{"compound": "gaseous TaF4Cl", "system": "name: chlorotetrafluorotantalum", "method": "ωB97X-D3(BJ)", "maximum F–Ta–F valence angle [degrees]": 173}
{"compound": "gaseous Ta(tBu)F4", "system": "name: (tert-butyl)tetrafluorotantalum", "method": "ωB97X-D3(BJ)", "maximum F–Ta–F valence angle [degrees]": 172}